Cu2ZnSiTe4 (I-4) by HSE06 => formation energy from the elements -0.32 eV per atom
Ba40MoCBi15O15 (Cm) by r2SCAN+rVV10 => formation energy from the elements -1.72 eV per atom
stannous fluoride (SnF2) (Pbcn) by r²SCAN => high-frequency dielectric constant ε∞ (r2SCAN) 2.75
RhSn4 (Ccce), no spin by r²SCAN => D_calc 8.26 g/cc, cohesive energy per atom 3.90 eV per atom, Fermi-level density of states 0.395 per eV per atom
Mn2FeRh4Sn (Pmmn), (122) surface by r²SCAN => E_surf 1.93 J/m²
GdAg16In14GaSe16S16 (P1) by r2SCAN+rVV10 => calculated band gap Eg 0.75 eV
Sr3MgGeTe2 (P4/nmm) by r2SCAN+rVV10 => D_calc 4.48 g/cc, energy above the lowest-energy combination of other phases 36 meV per atom, cohesive energy per atom 3.80 eV per atom
CsLa3Te4 (R-3m), (01-18) surface by r2SCAN+rVV10 => work function 2.79 eV
(001) Sc4Hf7N12 surface (C2/m), slab: large by r²SCAN => Ead of H using r²SCAN 0.01 eV
SnPBr (P4_1) by PBEsol => formation energy from the elements -0.36 eV per atom
FrUO3F (Imma) by r2SCAN+D4 => magnetic moment 0.00 μB per atom
Rh4HgZnTe2 (P4mm) by r²SCAN => formation energy from the elements -0.24 eV per atom
thallium arsenic selenide (Tl3AsSe3) (R3m) by HSE06 => calculated band gap Eg 1.02 eV; vs experimental value: band gap 1.3 eV
Hf10Ta2Be4HgSi8Te4 (C2/m) by r2SCAN+rVV10 => calculated band gap Eg 0.00 eV
Co5Ir (R-3m) by r²SCAN => modulus of rigidity 119 GPa, Young's modulus 305 GPa
Li3Pd2H3 (I4/mmm) by r²SCAN => D_calc 4.97 g/cc, energy above the lowest-energy combination of other phases 17 meV per atom, cohesive energy per atom 2.92 eV per atom, Fermi-level density of states 0.13 per eV per atom
HfGeTe4 (Cmc2_1) by r2SCAN+rVV10 => magnetic moment 0.00 μB per atom
(11-1) B-niobium pentoxide surface (C2/c) by r2SCAN+rVV10 => E_surf 1.11 J/m²
(100) SrAcAlTiO6 surface (P4/nmm) by r²SCAN => E_surf 1.50 J/m²
(20-23) HoScB4 surface (P6/mmm) by r²SCAN => E_surf 2.34 J/m²
RbCa23Zr3TaO32 (Amm2) by r2SCAN0 => magnetic moment 0.00 μB per atom
Ni2Sb (R-3m) by r²SCAN => magnetic moment 0.00 μB per atom
NbIrSi2 (Pbam) by r²SCAN => D_calc 9.77 g/cc, energy above the lowest-energy combination of other phases 86 meV per atom, cohesive energy per atom 6.39 eV per atom, Fermi-level density of states 0.34 per eV per atom
Ta2VO6 (P42/mnm) by HSE06 => calculated minimum vertical gap between the valence and conduction bands 1.63 eV, D_calc 8.11 g/cc, energy above the lowest-energy combination of other phases -45 meV per atom
CsErO2 (P63/mmc) by r²SCAN (remark: 4f levels left out) => calculated band gap Eg 3.28 eV
MgNi6SnN2 (Fm-3m) by r²SCAN => modulus of rigidity 69 GPa, Young's modulus 186 GPa
CsPa3O2N4 (P21/m) by r2SCAN+rVV10 => modulus of rigidity 52 GPa, Young's modulus 139 GPa
MgCo8Al7 (Pm-3m) by revTPSS => magnetic moment 0.00 μB per atom
(011) CsRbSn2P2 surface (Pmc2_1) by r²SCAN => E_surf 0.20 J/m²
RbPt2IrSe6 (C2/m) by r2SCAN+rVV10 => D_calc 7.79 g/cc, energy above the lowest-energy combination of other phases 44 meV per atom, cohesive energy per atom 4.24 eV per atom, Fermi-level density of states 0.48 per eV per atom
CuCd2InS4 (I-42m) by r²SCAN => cell volume per atom 23.2 Å^3/atom
SmAcO2I2 (Pmma) by r²SCAN => formation energy from the elements -3.02 eV per atom